Calculations on a single Ag adatom at a B step (with a triangular microfacet) of Pt(111) with transition-state theory on RPBE with PBEsol's prefactor (remark: the same calculation in r2SCAN+rVV10 missed its lab check on barriers; the program warned about an electronic state) yield a Γ_hop per path on the terrace at 25 °C of 4.7e+10 s⁻¹.
Calculations on gaseous Hf(OH)4 (name: tetrahydroxohafnium) with binary-encounter-Bethe (BEB) theory on G0W0 levels//ωB97X-D3(BJ) (remark: not checked against measurements) yield a maximum total electron ionization cross section σ_max of 12.8 Å² and an electron energy E_max at peak ionization cross section of 88 eV.
With HSE06-D3(BJ)//r2SCAN+rVV10, we obtain for the reaction SiH2* → SiH* + H* (decomposition of an adsorbed fragment; the group's H moves to a surface Ge atom that is bonded to its site) bridging neighbouring atoms of two dimers in one row (Ge and Ge) on otherwise clean Ge(001)-2×1 with its in-plane lattice constant strained by −3.0% (2.41 nm² cell) (remark: not checked against measurements; a state with two lone dangling bonds may have a lower, spin-polarized form) an E_rxn of 0.53 eV.
With HSE06, we obtain for Ga-site Ti (Ti_Ga) in beta-Ga2O3 in C2/m (on the Ga site with 6 O neighbours at a mean 2.00 Å, net spin 0 μB at charge +1 and 1 μB at charge 0) a (0/+1) CTL above the VBM of 3.51 eV and a (0/+1) CTL below the CBM of 0.69 eV.
With r2SCAN+rVV10, we obtain for O3/α-cristobalite SiO2(101) with 4.9 Si–H nm⁻² (coverage 0.61 per nm², intact) (remark: at best metastable, as a reacted form is lower in r2SCAN+rVV10) an E_def,surf of 0.00 eV, an E_def(adsorbate) of 0.00 eV, an interaction term of the adsorption energy, with adsorbate and surface in their deformed geometries of -0.25 eV, a nonlocal dispersion component of E_ads of -0.13 eV, a change in zero-point energy upon adsorption of 0.02 eV and a top harmonic vibrational wavenumber of the adsorbate of 1235 1/cm.
With LAK with a full core hole on r2SCAN geometries, we obtain for an O atom (neighbours In at 2.00 Å (which has 5 O), In at 2.04 Å (6 O), In at 2.19 Å (6 O)) in amorphous InGaO_x (In/Ga = 2/1) (defect-free, quenched sample 8, 1 eV broadening, energy scale calibrated to ZnO's measured peak) (remark: not checked against measurements; a learned potential made the glass) an absolute height of the 1st of 4 peaks in the oxygen K-edge absorption spectrum of 1.11 Mb, an oxygen K-edge photoabsorption cross section at peak 2 of 4 of 0.73 Mb, a maximum cross-section of the 3rd of 4 peaks in the O K-edge absorption spectrum of 0.61 Mb and a maximum cross-section of the 4th of 4 peaks in the O K-edge absorption spectrum of 0.46 Mb.
With BEEF-vdW on rev-vdW-DF2 geometries, we obtain for an ordered monolayer of the thiol C6H6S (R-SH → RS* + H*, R = phenyl, H* on a surface anion) on bare tetragonal SrTiO3(001), SrO-ended (3.3 molecules per nm², 1 per cell) (remark: not checked against measurements) a reaction energy per molecule relative to the uncoated surface and gas-phase molecules (negative = favorable) of -1.49 eV.
Calculations on a Si_3≡Si• centre near the interface of SiO2 on Si0.75Ge0.25(001) strained to Si (0.8 Å into the Si0.75Ge0.25 from interface 2, total charge +1, reaction: Si-H → H in one of that atom's back bonds) with r²SCAN (remark: one path at one site in one model; the products have a lower arrangement; only H's modes are counted; the same calculation in HSE06 missed its lab check) yield a ZPE correction to Ea,fwd with ordinary hydrogen (protium) of -0.055 eV, a change in forward barrier height due to zero-point energy, deuterated of -0.039 eV, a ΔE_ZPE,rev (H) of -0.021 eV, a zero-point shift of the backward barrier, ²H of -0.015 eV, a zero-point vibrational energy (ZPVE) correction to the energy of reaction, with H of -0.033 eV and a ZPE correction to the reaction energy (D) of -0.024 eV.
Calculations on the etch step (*Si)2(*SiH)Si(NH2) + HCl(g) → (*Si)2(*SiH)SiCl + NH3(g) (HCl replacing NH2) on silicon (100)-(2×1) surface whose dimers each carry one NH2 and one H, with NH2 always on the same side of the row (1.18 nm² cell) with RPBE//r2SCAN+rVV10 (remark: not checked against measurements) yield a reaction energy from separated reactants to separated products of -0.69 eV, a reaction energy from separated reactants to adsorbed products of -0.41 eV and an E_des of the gaseous product of -0.28 eV.
Calculations on an ordered monolayer of the carboxylic acid C7H6O2 (R-COOH → RCOO* + ½ H2, R = phenyl) on bare Pd(111) surface (3.81 molecules per nm², 2 per cell) with rev-vdW-DF2 (remark: not checked against measurements; r2SCAN+rVV10's magnetism here may be an artefact) yield a reaction energy per molecule relative to the uncoated surface and gas-phase molecules (negative = favorable) of -0.61 eV, a ΔE_rxn per unit area (vs uncoated surface + gas, negative if exothermic) of -2.3 eV/nm² and a WF of the uncoated surface of 5.57 eV.
With optB86b-vdW on r2SCAN geometries, we obtain for vacancy-assisted Sn migration in Mo2C in Pbcn (on Mo's site, paired with a vacancy of Mo, axes a < c < b) (remark: not checked against measurements; activation energies built on it missed their lab check) a migration energy for three-dimensional diffusion of 3.95 eV and an energy of the highest solute–vacancy exchange transition state above the lowest-energy solute–vacancy pair of 2.33 eV.
With r²SCAN, we obtain for an O atom (bonded to 1 Ga and 3 Zn; 3.96 Å from the defect) at an O vacancy (charge 0; the missing O was bonded to 2 Ga and 1 Zn; nearest metals Zn at 1.4 Å, Ga at 1.7 Å, Ga at 3.0 Å, Ga at 3.1 Å and Ga at 3.4 Å) in amorphous Ga-Zn oxide (Ga:Zn = 1:1) (remark: not checked against measurements; a learned potential made the glass; with the core hole its sign may differ) an initial-state contribution to the O 1s binding energy shift from the average over O atoms in the defect-free film of 0.25 eV and a ΔEB(O 1s, initial state) with respect to the same site in the defect-free cell of -0.07 eV.
Calculations on amorphous indium zinc oxide (In:Zn = 1:5 in atomic ratio) with interstitial hydrogen (150-atom sample no. 2) with r2SCAN + transition-state theory (remark: a learned potential made the glass; the activation energy is too high, to judge by measurements) yield a lg(D0 / cm² s⁻¹), charge state +1, Arrhenius fit over 100–400 °C of -1.2.
With rev-vdW-DF2, we obtain for the OCHCH2CO* + O* → OCCH2CO* + OH* step on the (100) surface of Ir (remark: this method missed its lab check) an ETS − EIS, with the reactants adsorbed separately as the initial state of 0.59 eV.
With PBE0-D3(BJ) on r2SCAN+rVV10 geometries, we obtain for the reaction Si-Si + H2S → Si-SH + H-Si of one molecule with one Si-Si bond in hydrogenated a-Si containing 10 atomic percent hydrogen (represented by H12Si108) (at the bond with the lowest transition state found) (remark: barely checked against measurements; a learned potential made the glass; probably about 0.2 eV too low, to judge by coupled cluster on molecules) an energy barrier relative to the most stable pre-reaction complex at the bond of 0.80 eV.
Calculations on a Zn atom (neighbours O at 1.93, 1.95, 1.97 and 2.06 Å; nearest metal Zn at 2.98 Å; 2.24 Å from the defect) at an O vacancy (charge +2; the missing O was bonded to 1 Ga and 3 Zn; nearest metals Ga at 1.8 Å, Zn at 2.2 Å, Zn at 2.3 Å, Zn at 2.3 Å and Zn at 3.1 Å) in amorphous GaZnO_x (Ga/Zn = 1/2) with r²SCAN (remark: such values missed their lab check; a learned potential made the glass; the sign means little, as η is near 1) yield a zinc-67 quadrupolar coupling C_Q of 8.2 MHz and a quadrupolar asymmetry of 0.93.
Calculations on the aqueous cleavage of the Ge-O bond of GeH(SiH3)2-OH (a cluster model of SiGe) by F⁻ (3 further explicit waters, etchant at 1 mol/L, associative path) with LC-ωPBE-D3(BJ)/SMD//B3LYP-D4 (remark: this method missed its lab check; in ωB97M-V/SMD it lies below a neighboring minimum, so is no barrier from that side) yield a ΔG(TS2, Ge–O cleavage + 2 H transfers) vs. separated reactants at 25 °C of 88.4 kJ mol⁻¹.
Calculations on the complex formed by Y-site Ge and an O-site vacancy (Ge_Y–V_O) in cubic Y2O3 in Ia-3 (charge -3, on the Y site with 6 O at 2.25 to 2.33 Å) with r²SCAN yield a Q_Y (Bader, single atom at r = 4.2 Å from the defect centre) of 2.19 e, a Q_Y (Bader, single atom at r = 4.5 Å from the defect centre) of 2.19 e and a Q_Y (Bader, single atom at r = 4.6 Å from the defect centre) of 2.20 e.
Calculations on a C atom (bonded to O and 2 C, and to Ta of the surface) of intact adsorbed acetone on bare cubic TaN(100), distorted (coverage 0.65 per nm²) with r2SCAN ΔSCF on r2SCAN+rVV10 geometries (remark: not checked against measurements; the thin slab distorts; the surface is metastable, as it has a lower form; the slab is probably too thin, so it may be 0.4 eV off) yield a core-level C 1s binding-energy shift (relative to C bonded to O and 2 C in gaseous acetone, after adding the adsorbate-free surface's work function) of -5.41 eV, an initial-state part of the C 1s shift (relative to C bonded to O and 2 C in gaseous acetone, after adding the adsorbate-free surface's work function) of -1.92 eV and a final-state (screening) part of the C 1s shift (relative to C bonded to O and 2 C in gaseous acetone, after adding the adsorbate-free surface's work function) of -3.49 eV.
With HSE06 on r2SCAN+rVV10 geometries, we obtain for the polar Pca2₁ phase of ZrO2 doped with N on 3.12% of anion sites and compensated by vacancies on 1.56% of O sites (clamped to the polar phase's (111) plane at -2% biaxial strain, in its own lowest orientation, Zr32O61N2 cell) (remark: not checked against measurements) an energy above the polar Pca2_1 film of 0.0 meV per formula unit.
Calculations on the complex formed by La-site Ge and the O self-interstitial (Ge_La–O_i) in hexagonal La2O3 (charge 0, spin 1/2, about C1 symmetry, nucleus: La with 7 O at 2.36 to 2.72 Å, 2.63 Å from the atom with the most spin) with HSE06 (remark: this charge is never the stable one; the isotropic part lacks core polarization) yield a smallest-magnitude principal value of the ¹³⁹La hyperfine tensor of -9.04 MHz, a principal ¹³⁹La hyperfine coupling of second-largest magnitude of -11.0 MHz and a largest-magnitude principal value of the HFC tensor A(¹³⁹La) of -13.3 MHz.
Calculations on aqueous [In(C6H18N4)(H2O)2]³⁺ (distorted octahedral, singlet, ligand bound by 4 amine N; ligand, in any protonation state: triethylenetetramine) with ωB97M-V/SMD//B3LYP-D4 with no outer waters yield a lowest indium–amine N Wiberg bond order of 0.35, a max In–N(amine, ligand) WBI of 0.40 and a Wiberg bond index (WBI) of the In–water bond of 0.28.
Calculations on atomic O adsorbed on Si-terminated PtSi(011) (axes b < a < c) precovered with 15.8 Si per nm² (1.58 nm² cell) with r2SCAN+rVV10//rev-vdW-DF2 (remark: the same calculation in rev-vdW-DF2 missed its lab check on clean surfaces; the surface itself rearranges; the search may have missed a lower arrangement of the layer) yield a coverage-induced change in adsorption energy from the clean surface (positive if weaker) of -0.65 eV.
Calculations on an O atom (bonded to 1 In, 2 Ga and 1 Zn; 3.70 Å from the defect) at an O vacancy (charge +2; the missing O was bonded to 2 Ga and 1 Zn; nearest metals Ga at 2.5 Å, Zn at 2.7 Å, Ga at 2.7 Å, Ga at 2.9 Å and Ga at 3.1 Å) in amorphous In-Ga-Zn oxide (In:Ga:Zn = 1:2:1) with r²SCAN (remark: not checked against measurements; a learned potential made the glass; without the cell's charged background, about 0.2 eV higher per unit of positive charge; with the core hole its sign may differ) yield an initial-state contribution to the O 1s binding energy shift from the average over O atoms in the defect-free film of 0.38 eV and a ΔEB(O 1s, initial state) with respect to the same site in the defect-free cell of 0.16 eV.
With ωB97M-V with measured sublimation enthalpies and rev-vdW-DF2's formation energy of the solid, we obtain for the reaction Cu(hfac)(cod)(g) + 2 Al(C2H5)3(g) → CuAl2(s) + cod(g) + 3/5 CHCCHCCF2(g) + 6 C2H4(g) + 2 CO(g) + 1/2 H2(g) + 24/5 HF(g) (cod: 1,5-cyclooctadiene, hfac: hexafluoroacetylacetonate) (remark: this method missed its lab check) a change in enthalpy on reaction, ΔH, at 298 K of 6.27 eV.
Calculations on an extra Mo atom in amorphous As2Se3 (Fermi level at mid-gap) with r2SCAN+rVV10 on r2SCAN geometries (remark: the same calculation in r2SCAN missed its lab check; a learned potential made the glass; no lower charge was tried; the guest binds to a flaw of the glass in some cells) yield a stable charge state q of 0.00 e.
Calculations on interstitial oxygen close to the interface of m-ZrO2(001) with amorphous SiO2 (3.6 Å into the monoclinic ZrO2 from interface 1, bonded to 1 O + 3 Zr at charge +2, bonded to 3 Zr at charge -2) with HSE06 (remark: one site in one model; a metastable level; the defect moves or rebonds away from this site; its depth differs with its charge; this method missed its lab check; includes rebonding) yield an unrelaxed (vertical) level for charge +1→0, measured up from the VBM of monoclinic ZrO2 of 2.66 eV, a reorganisation energy released in charge state 0 after vertical charge transition from +1 of 1.61 eV and an offset ΔQ of the potential energy minima in the configuration coordinate diagram, +1/0 of 13.1 amu^½ Å.
With LDA on r2SCAN+rVV10 geometries, we obtain for a freestanding Hf0.5Zr0.5O2 membrane with (001) faces and 6 cation layers, derived from the tetragonal P42/nmc polymorph (indexed on a 3.6 × 3.6 × 5.2 Å cell, Hf and Zr in alternate planes, bare) (remark: not checked against measurements; it may have no barrier to the lower form; only metastable) a specific surface energy (mean of both faces) of 1.70 J/m², a ΔE_tot w.r.t. the bulk P21/c phase of 538.8 meV per cation and an absolute difference in E_vac between the top and bottom surfaces of 0.00 eV.
Calculations on the gas-phase dissociative ionization e⁻ + Pd(NH2)(hfac) → Pd(hfac) + NH2⁺ + 2 e⁻ (hfac: hexafluoroacetylacetonato) with ωB97M-V//ωB97X-D3(BJ) (remark: not checked against measurements) yield a thermochemical onset at 0 K of 13.05 eV.
Calculations on the reaction CH3CCHCCH2* → CH2CCHC* + CH3* on Co/Si-terminated CoSi2(110) with harmonic transition-state theory on optB88-vdW//rev-vdW-DF2 (remark: the same calculation in rev-vdW-DF2 missed its lab check on barriers) yield a lg(k_fwd/s⁻¹) at 200 °C of -4.2, a lg(k_fwd/s⁻¹) at 300 °C of -1.2, a lg(k_fwd/s⁻¹) at 400 °C of 1.0 and a log10 of the backward rate constant in site⁻¹ s⁻¹ at 300 °C and unit coverages of 5.0.
Calculations on SiH3Cl* → SiH3* + Cl* on Ni/Si-terminated NiSi(111) with 1.9 Cp/nm² preadsorbed (1.54 nm² cell) with RPBE//rev-vdW-DF2 (remark: not checked against measurements; an adsorbed state may be short-lived) yield a reaction energy for separately adsorbed reactants and products of -1.41 eV.
Calculations on the reaction Rh(acac)(cod)* → Rh(acac)* + cod* on Rh(111) precovered with 15.9 Zn per nm² (1.57 nm² cell, acac: acetylacetonate, cod: 1,5-cyclooctadiene) with optB88-vdW//rev-vdW-DF2 (remark: the same calculation in rev-vdW-DF2 missed its lab check on clean surfaces' barriers; only an estimate, as no saddle converged) yield an Ea from the adsorbed reactant of 1.36 eV and an apparent activation energy relative to the gas-phase reactant of 0.28 eV.